Relaxed structures from a DFT study of Ti on Ge's site at the Lomer edge dislocation in Ge (Fd-3m)

They can include metastable forms and reference structures, such as a clean host or a free molecule. Learned potentials proposed many of the starting structures, and made any amorphous part.

The defect in the dipole's cell (Ge559Ti), relaxed in r2SCAN:
560
Lattice="19.962 -20.1924 -2.0262 19.9653 20.1924 1.9898 0 0 16.0607" pbc="T T T"
Ge 20.047 -18.032 -0.018
Ge 22.152 -16.587 -0.021
Ge 18.168 -16.547 -0.018
Ge 20.486 -12.27 -0.019
Ge 24.498 -12.269 -0.024
Ge 16.582 -12.21 -0.014
Ge 12.652 -12.085 -0.012
Ge 10.637 -10.762 -0.01
Ge 14.656 -10.764 -0.014
Ge 18.555 -10.793 -0.016
Ge 22.495 -10.82 -0.022
Ge 26.567 -10.846 -0.026
Ge 8.647 -6.772 -0.009
Ge 12.64 -6.773 -0.012
Ge 16.517 -6.611 -0.014
Ge 20.392 -6.493 -0.02
Ge 24.426 -6.452 -0.024
Ge 28.559 -6.307 -0.027
Ge 32.666 -6.309 -0.03
Ge 10.644 -5.475 -0.009
Ge 6.788 -5.261 -0.007
Ge 14.505 -5.268 -0.012
Ge 18.353 -5.059 -0.017
Ge 22.333 -5.035 -0.021
Ge 26.399 -4.957 -0.025
Ge 34.832 -4.963 -0.03
Ge 30.613 -4.776 -0.028
Ge 9.402 -1.308 -0.01
Ge 11.893 -1.315 -0.011
Ge 5.645 -0.809 -0.005
Ge 15.652 -0.825 -0.016
Ge 1.609 -0.74 -0.002
Ge 19.685 -0.75 -0.018
Ge 23.726 -0.696 -0.021
Ge 37.496 -0.691 -0.033
Ge 27.831 -0.555 -0.024
Ge 33.391 -0.553 -0.031
Ge 20.94 13.753 1.919
Ge 19.685 -19.44 1.99
Ge 22.332 -15.154 1.987
Ge 18.352 -15.13 1.99
Ge 20.39 -13.697 1.988
Ge 24.423 -13.736 1.984
Ge 16.513 -13.58 1.994
Ge 10.634 -9.425 1.997
Ge 14.656 -9.424 1.994
Ge 18.555 -9.398 1.992
Ge 22.496 -9.368 1.985
Ge 26.567 -9.342 1.982
Ge 30.603 -9.336 1.979
Ge 8.618 -8.101 1.999
Ge 12.65 -8.104 1.996
Ge 16.582 -7.981 1.993
Ge 20.484 -7.92 1.989
Ge 24.498 -7.919 1.984
Ge 28.579 -7.826 1.981
Ge 10.645 -4.174 1.998
Ge 6.875 -3.899 1.999
Ge 14.421 -3.907 1.996
Ge 18.171 -3.642 1.99
Ge 22.153 -3.601 1.986
Ge 26.269 -3.495 1.983
Ge 34.959 -3.497 1.976
Ge 30.614 -3.239 1.979
Ge 8.877 -2.595 1.998
Ge 12.419 -2.602 1.997
Ge 5.206 -2.205 2.004
Ge 16.097 -2.221 1.992
Ge 20.047 -2.157 1.99
Ge 24.069 -2.113 1.987
Ge 37.159 -2.116 1.972
Ge 28.24 -1.971 1.983
Ge 32.986 -1.972 1.976
Ge 8.278 1.976 2.001
Ge 13.013 1.966 1.994
Ge 4.106 2.118 2.005
Ge 17.183 2.108 1.99
Ge 21.205 2.152 1.987
Ge 25.156 2.217 1.985
Ge 36.061 2.224 1.974
Ge 28.835 2.602 1.98
Ge 32.38 2.601 1.98
Ge 10.642 3.24 1.998
Ge 6.304 3.499 2.001
Ge 14.982 3.489 1.994
Ge 19.098 3.596 1.99
Ge 23.081 3.639 1.988
Ge 26.831 3.905 1.982
Ge 34.381 3.907 1.978
Ge 30.607 4.176 1.98
Ge 8.618 7.829 1.999
Ge 12.667 7.824 1.996
Ge 16.733 7.89 1.978
Ge 20.759 7.914 1.986
Ge 24.663 7.977 1.981
Ge 28.587 8.109 1.984
Ge 10.643 9.335 1.997
Ge 14.68 9.338 1.993
Ge 18.726 9.333 1.977
Ge 22.689 9.396 1.984
Ge 26.581 9.432 1.985
Ge 24.739 13.593 1.983
Ge 16.846 13.73 1.997
Ge 18.942 15.16 1.978
Ge 22.943 15.19 1.955
Ge 20.047 -18.031 3.997
Ge 22.152 -16.587 3.994
Ge 18.168 -16.547 3.997
Ge 20.486 -12.269 3.996
Ge 24.498 -12.269 3.991
Ge 16.582 -12.21 4.001
Ge 12.652 -12.085 4.002
Ge 10.638 -10.762 4.005
Ge 14.657 -10.764 4.001
Ge 18.555 -10.793 3.999
Ge 22.496 -10.82 3.993
Ge 26.567 -10.846 3.99
Ge 8.648 -6.772 4.007
Ge 12.64 -6.773 4.003
Ge 16.517 -6.61 4.001
Ge 20.392 -6.493 3.996
Ge 24.426 -6.452 3.991
Ge 28.559 -6.307 3.988
Ge 32.666 -6.309 3.985
Ge 10.644 -5.475 4.005
Ge 6.788 -5.26 4.007
Ge 14.505 -5.268 4.003
Ge 18.353 -5.059 3.998
Ge 22.333 -5.035 3.995
Ge 26.399 -4.957 3.99
Ge 34.832 -4.963 3.981
Ge 30.613 -4.776 3.986
Ge 9.402 -1.308 4.006
Ge 11.893 -1.314 4.005
Ge 5.646 -0.809 4.013
Ge 15.652 -0.825 3.999
Ge 1.609 -0.74 4.013
Ge 19.684 -0.749 3.997
Ge 23.726 -0.696 3.994
Ge 37.496 -0.691 3.978
Ge 27.831 -0.555 3.991
Ge 33.391 -0.553 3.983
Ge 7.872 0.561 4.01
Ge 13.423 0.553 4.002
Ge 3.764 0.701 4.013
Ge 17.527 0.691 3.998
Ge 21.568 0.745 3.995
Ge 25.601 0.821 3.993
Ge 35.619 0.825 3.98
Ge 29.362 1.313 3.987
Ge 31.855 1.312 3.987
Ge 10.643 4.776 4.005
Ge 14.851 4.95 4.002
Ge 6.435 4.961 4.009
Ge 18.917 5.029 3.998
Ge 22.895 5.056 3.995
Ge 26.742 5.268 3.99
Ge 34.467 5.269 3.985
Ge 30.605 5.479 3.987
Ge 8.592 6.31 4.007
Ge 12.694 6.305 4.004
Ge 16.822 6.443 4.001
Ge 20.856 6.489 3.997
Ge 24.728 6.61 3.991
Ge 28.606 6.775 3.989
Ge 32.602 6.776 3.985
Ge 18.719 10.734 4
Ge 14.67 10.842 4.003
Ge 22.645 10.793 3.994
Ge 26.569 10.777 3.992
Ge 16.752 12.245 4.001
Ge 24.633 12.221 3.993
Ge 12.665 12.364 4.004
Ti 20.674 12.351 3.994
Ge 19.116 16.587 3.997
Ge 23.1 16.571 3.996
Ge 21.213 18.044 3.995
Ge 19.684 -19.437 6.006
Ge 22.332 -15.152 6.002
Ge 18.351 -15.129 6.005
Ge 20.391 -13.696 6.003
Ge 24.423 -13.735 5.999
Ge 16.513 -13.58 6.008
Ge 10.641 -9.427 6.013
Ge 14.658 -9.425 6.009
Ge 18.557 -9.399 6.007
Ge 22.498 -9.368 6.001
Ge 26.57 -9.342 5.997
Ge 30.609 -9.334 5.995
Ge 8.627 -8.103 6.014
Ge 12.653 -8.103 6.011
Ge 16.584 -7.981 6.008
Ge 20.485 -7.92 6.004
Ge 24.499 -7.919 5.999
Ge 28.583 -7.826 5.996
Ge 10.645 -4.174 6.013
Ge 6.873 -3.898 6.016
Ge 14.421 -3.907 6.011
Ge 18.171 -3.642 6.005
Ge 22.153 -3.601 6.002
Ge 26.269 -3.495 5.998
Ge 34.954 -3.497 5.989
Ge 30.612 -3.24 5.994
Ge 8.877 -2.596 6.014
Ge 12.419 -2.603 6.012
Ge 5.214 -2.194 6.03
Ge 16.096 -2.221 6.007
Ge 20.047 -2.157 6.005
Ge 24.069 -2.113 6.002
Ge 37.147 -2.104 5.987
Ge 28.24 -1.97 5.998
Ge 32.982 -1.97 5.99
Ge 8.278 1.977 6.017
Ge 13.013 1.966 6.01
Ge 4.107 2.119 6.021
Ge 17.183 2.108 6.006
Ge 21.205 2.152 6.003
Ge 25.156 2.218 6
Ge 36.061 2.223 5.989
Ge 28.835 2.602 5.995
Ge 32.38 2.601 5.994
Ge 10.642 3.241 6.014
Ge 6.304 3.5 6.016
Ge 14.982 3.489 6.01
Ge 19.098 3.596 6.006
Ge 23.081 3.639 6.003
Ge 26.831 3.905 5.996
Ge 34.381 3.907 5.992
Ge 30.607 4.176 5.994
Ge 8.618 7.829 6.014
Ge 12.667 7.824 6.013
Ge 16.732 7.89 6.024
Ge 20.759 7.915 6.006
Ge 24.664 7.977 6.003
Ge 28.589 8.108 5.995
Ge 10.643 9.335 6.013
Ge 14.68 9.338 6.013
Ge 18.725 9.332 6.021
Ge 22.691 9.395 6.003
Ge 26.582 9.431 5.997
Ge 24.74 13.593 6.001
Ge 16.845 13.729 6.004
Ge 18.942 15.156 6.014
Ge 22.943 15.189 6.036
Ge 20.941 13.749 6.069
Ge 20.047 -18.028 8.012
Ge 22.152 -16.585 8.009
Ge 18.168 -16.545 8.012
Ge 20.486 -12.269 8.012
Ge 24.499 -12.269 8.007
Ge 16.583 -12.21 8.016
Ge 12.654 -12.086 8.018
Ge 10.641 -10.763 8.02
Ge 14.658 -10.764 8.017
Ge 18.556 -10.793 8.014
Ge 22.496 -10.82 8.008
Ge 26.568 -10.846 8.005
Ge 8.645 -6.772 8.022
Ge 12.64 -6.773 8.018
Ge 16.517 -6.611 8.016
Ge 20.392 -6.493 8.011
Ge 24.426 -6.452 8.007
Ge 28.559 -6.307 8.003
Ge 32.663 -6.308 8.001
Ge 10.642 -5.476 8.02
Ge 6.783 -5.261 8.022
Ge 14.505 -5.268 8.018
Ge 18.353 -5.059 8.013
Ge 22.333 -5.035 8.01
Ge 26.399 -4.957 8.005
Ge 34.821 -4.957 7.998
Ge 30.61 -4.775 8.002
Ge 9.402 -1.308 8.021
Ge 11.893 -1.315 8.02
Ge 5.65 -0.803 8.035
Ge 15.651 -0.825 8.015
Ge 1.606 -0.737 8.03
Ge 19.684 -0.75 8.013
Ge 23.726 -0.696 8.01
Ge 37.494 -0.687 7.996
Ge 27.831 -0.555 8.006
Ge 33.389 -0.553 7.998
Ge 7.875 0.564 8.027
Ge 13.423 0.552 8.017
Ge 3.764 0.702 8.029
Ge 17.527 0.691 8.013
Ge 21.568 0.745 8.01
Ge 25.601 0.82 8.008
Ge 35.616 0.827 7.996
Ge 29.362 1.313 8.002
Ge 31.855 1.313 8.001
Ge 10.643 4.776 8.021
Ge 14.846 4.944 8.023
Ge 6.435 4.962 8.024
Ge 18.917 5.028 8.015
Ge 22.898 5.055 8.01
Ge 26.747 5.265 8.005
Ge 34.467 5.269 7.999
Ge 30.606 5.479 8.001
Ge 8.592 6.311 8.022
Ge 12.694 6.305 8.021
Ge 16.817 6.433 8.027
Ge 20.858 6.488 8.013
Ge 24.733 6.606 8.01
Ge 28.607 6.776 8.003
Ge 32.603 6.776 8
Ge 14.686 10.847 8.018
Ge 18.757 10.818 8.011
Ge 22.693 10.794 8.01
Ge 26.588 10.769 8.006
Ge 24.664 12.217 8.006
Ge 16.757 12.269 8.016
Ge 20.768 12.279 8.035
Ge 12.673 12.365 8.019
Ge 19.101 16.602 8.019
Ge 23.11 16.593 8.037
Ge 21.209 18.048 8.013
Ge 19.684 -19.436 10.019
Ge 22.333 -15.153 10.018
Ge 18.352 -15.129 10.021
Ge 20.391 -13.696 10.018
Ge 24.423 -13.735 10.014
Ge 16.514 -13.58 10.024
Ge 10.641 -9.427 10.028
Ge 14.658 -9.425 10.024
Ge 18.557 -9.399 10.022
Ge 22.498 -9.368 10.016
Ge 26.57 -9.342 10.013
Ge 30.61 -9.334 10.01
Ge 8.628 -8.102 10.03
Ge 12.653 -8.103 10.026
Ge 16.584 -7.981 10.024
Ge 20.486 -7.92 10.019
Ge 24.499 -7.919 10.014
Ge 28.583 -7.826 10.011
Ge 10.643 -4.175 10.028
Ge 6.871 -3.9 10.03
Ge 14.42 -3.908 10.026
Ge 18.17 -3.643 10.02
Ge 22.153 -3.602 10.017
Ge 26.269 -3.495 10.013
Ge 34.952 -3.494 10.006
Ge 30.611 -3.238 10.01
Ge 8.874 -2.596 10.028
Ge 12.417 -2.605 10.027
Ge 5.198 -2.21 10.034
Ge 16.096 -2.222 10.022
Ge 20.047 -2.158 10.02
Ge 24.069 -2.113 10.017
Ge 37.149 -2.107 10.002
Ge 28.239 -1.97 10.014
Ge 32.98 -1.969 10.006
Ge 8.282 1.98 10.032
Ge 13.012 1.964 10.027
Ge 4.107 2.121 10.036
Ge 17.183 2.107 10.021
Ge 21.206 2.152 10.018
Ge 25.157 2.218 10.016
Ge 36.06 2.225 10.004
Ge 28.837 2.601 10.01
Ge 32.38 2.601 10.009
Ge 10.643 3.242 10.029
Ge 6.305 3.501 10.031
Ge 14.981 3.485 10.029
Ge 19.099 3.595 10.022
Ge 23.082 3.638 10.018
Ge 26.833 3.903 10.013
Ge 34.381 3.908 10.007
Ge 30.607 4.176 10.009
Ge 8.62 7.83 10.03
Ge 12.671 7.826 10.028
Ge 16.753 7.915 10.024
Ge 20.766 7.917 10.019
Ge 24.667 7.979 10.015
Ge 28.594 8.105 10.012
Ge 10.646 9.336 10.028
Ge 14.684 9.342 10.026
Ge 18.755 9.367 10.02
Ge 22.694 9.398 10.016
Ge 26.589 9.427 10.013
Ge 24.737 13.587 10.014
Ge 16.832 13.738 10.023
Ge 20.863 13.706 10.035
Ge 22.905 15.142 10.02
Ge 18.921 15.161 10.021
Ge 20.047 -18.031 12.028
Ge 22.152 -16.587 12.024
Ge 18.168 -16.547 12.028
Ge 20.486 -12.27 12.027
Ge 24.499 -12.269 12.022
Ge 16.583 -12.21 12.031
Ge 12.654 -12.086 12.034
Ge 10.641 -10.763 12.035
Ge 14.658 -10.764 12.032
Ge 18.556 -10.793 12.03
Ge 22.496 -10.82 12.023
Ge 26.568 -10.846 12.02
Ge 8.644 -6.772 12.037
Ge 12.639 -6.773 12.034
Ge 16.517 -6.611 12.032
Ge 20.392 -6.493 12.026
Ge 24.426 -6.452 12.022
Ge 28.558 -6.307 12.019
Ge 32.663 -6.308 12.016
Ge 10.642 -5.475 12.035
Ge 6.783 -5.261 12.038
Ge 14.505 -5.268 12.033
Ge 18.352 -5.059 12.028
Ge 22.333 -5.035 12.025
Ge 26.399 -4.957 12.021
Ge 34.821 -4.957 12.014
Ge 30.61 -4.775 12.017
Ge 9.402 -1.309 12.035
Ge 11.892 -1.318 12.035
Ge 5.649 -0.804 12.033
Ge 15.652 -0.826 12.03
Ge 19.685 -0.751 12.028
Ge 1.606 -0.736 12.041
Ge 23.726 -0.696 12.025
Ge 37.494 -0.686 12.008
Ge 27.831 -0.555 12.022
Ge 33.389 -0.553 12.014
Ge 13.422 0.548 12.032
Ge 7.874 0.563 12.036
Ge 3.764 0.703 12.042
Ge 17.527 0.689 12.028
Ge 21.569 0.744 12.025
Ge 25.601 0.821 12.023
Ge 35.616 0.828 12.011
Ge 29.364 1.312 12.018
Ge 31.856 1.314 12.018
Ge 10.645 4.777 12.036
Ge 6.436 4.962 12.04
Ge 14.854 4.953 12.032
Ge 18.919 5.031 12.028
Ge 22.899 5.056 12.025
Ge 26.747 5.265 12.02
Ge 34.468 5.268 12.016
Ge 30.608 5.477 12.018
Ge 8.593 6.311 12.037
Ge 12.696 6.306 12.035
Ge 16.827 6.449 12.031
Ge 20.859 6.49 12.027
Ge 24.734 6.607 12.022
Ge 28.609 6.774 12.02
Ge 32.604 6.776 12.016
Ge 14.687 10.847 12.033
Ge 18.754 10.818 12.03
Ge 22.695 10.794 12.024
Ge 26.589 10.767 12.021
Ge 24.666 12.216 12.022
Ge 16.755 12.271 12.031
Ge 20.764 12.27 12.026
Ge 12.674 12.365 12.034
Ge 19.104 16.599 12.028
Ge 23.088 16.561 12.026
Ge 21.209 18.044 12.026
Ge 19.685 -19.44 14.035
Ge 22.332 -15.154 14.033
Ge 18.352 -15.13 14.036
Ge 20.39 -13.697 14.034
Ge 24.423 -13.736 14.029
Ge 16.513 -13.58 14.039
Ge 10.64 -9.427 14.043
Ge 14.658 -9.425 14.039
Ge 18.557 -9.399 14.037
Ge 22.497 -9.368 14.031
Ge 26.569 -9.342 14.028
Ge 30.609 -9.334 14.025
Ge 8.627 -8.103 14.045
Ge 12.653 -8.103 14.041
Ge 16.584 -7.981 14.039
Ge 20.485 -7.92 14.034
Ge 24.499 -7.919 14.029
Ge 28.583 -7.826 14.026
Ge 10.644 -4.175 14.043
Ge 6.873 -3.898 14.045
Ge 14.42 -3.908 14.041
Ge 18.171 -3.643 14.035
Ge 22.153 -3.602 14.032
Ge 26.269 -3.495 14.028
Ge 34.954 -3.496 14.023
Ge 30.612 -3.24 14.025
Ge 8.876 -2.596 14.043
Ge 12.418 -2.604 14.043
Ge 5.213 -2.194 14.038
Ge 16.096 -2.222 14.038
Ge 20.047 -2.158 14.035
Ge 24.069 -2.113 14.033
Ge 37.146 -2.102 14.016
Ge 28.24 -1.97 14.029
Ge 32.982 -1.97 14.023
Ge 8.278 1.976 14.046
Ge 13.012 1.964 14.037
Ge 17.183 2.107 14.035
Ge 21.206 2.151 14.032
Ge 25.157 2.218 14.031
Ge 36.061 2.223 14.021
Ge 28.837 2.601 14.025
Ge 32.38 2.601 14.026
Ge 10.642 3.24 14.043
Ge 6.304 3.5 14.046
Ge 14.981 3.485 14.036
Ge 19.099 3.595 14.035
Ge 23.082 3.638 14.032
Ge 26.834 3.903 14.027
Ge 34.382 3.907 14.024
Ge 30.608 4.177 14.026
Ge 8.62 7.829 14.045
Ge 12.671 7.826 14.042
Ge 16.753 7.915 14.038
Ge 20.766 7.917 14.034
Ge 24.667 7.979 14.029
Ge 28.594 8.105 14.027
Ge 10.646 9.336 14.043
Ge 14.684 9.342 14.041
Ge 18.755 9.367 14.039
Ge 22.694 9.398 14.031
Ge 26.589 9.428 14.029
Ge 24.737 13.587 14.03
Ge 16.832 13.738 14.039
Ge 20.863 13.706 14.017
Ge 22.905 15.143 14.03
Ge 18.921 15.162 14.033
Ge 4.107 2.119 14.051
Ge 13.423 0.552 16.047
Ge 17.527 0.691 16.043
Ge 21.568 0.745 16.04
Ge 25.601 0.82 16.039
Ge 35.619 0.824 16.028
Ge 29.363 1.313 16.034
Ge 31.855 1.312 16.033
Ge 14.846 4.944 16.041
Ge 18.917 5.028 16.041
Ge 22.898 5.054 16.039
Ge 26.746 5.265 16.035
Ge 34.467 5.269 16.031
Ge 30.606 5.479 16.034
Ge 12.693 6.304 16.048
Ge 16.817 6.433 16.035
Ge 20.858 6.487 16.041
Ge 24.733 6.606 16.034
Ge 28.607 6.776 16.036
Ge 32.603 6.776 16.031
Ge 14.686 10.847 16.048
Ge 18.757 10.819 16.048
Ge 22.693 10.795 16.038
Ge 26.587 10.769 16.036
Ge 24.664 12.218 16.038
Ge 16.757 12.27 16.046
Ge 20.768 12.28 16.016
Ge 12.673 12.365 16.05
Ge 19.1 16.605 16.035
Ge 23.109 16.594 16.014
Ge 21.209 18.049 16.037
Ge 7.871 0.561 16.054
Ge 3.764 0.701 16.058
Ge 10.643 4.775 16.05
Ge 6.435 4.961 16.054
Ge 8.592 6.31 16.052
